Computed values

Compound  Case  Method  Remark  Initial-state O 1s binding energy relative to the average for oxygen in the defect-free film [eV]  Initial-state contribution to the O 1s binding energy shift, referenced to the same atom with no defect present [eV]
amorphous-phase InGaZnO4  O atom (bonded to 1 In and 3 Zn; 3.61 Å from the defect) at an O vacancy holding one H (charge -1; as H on metal; the missing O was bonded to 2 Ga and 1 Zn; nearest metals Ga at 1.6 Å, Zn at 1.6 Å, Ga at 1.9 Å, Zn at 3.6 Å and Ga at 3.8 Å)  DFT (r2SCAN)  not checked against measurements; a learned potential made the glass; metals trap two of the electrons, and in HSE06 such forms are almost never as stable as charge +1; includes a lasting rearrangement of the glass; without the cell's charged background, about 0.2 eV higher per unit of positive charge; with the core hole its sign may differ  0.23  -0.05